Calculated properties

ordered Hf0.5Zr0.5O2 [Pc, No. 7], Y dopant on a Hf site next to a N dopant on an O site (YHf–NO), orthorhombic (polar), (001) planes occupied alternately by Hf and Zr, defect charge 0, O site with CN = 3, C1 local symmetry by PBEsol at r2SCAN's lattice → N-O bond distance at the defect site 1.506 Å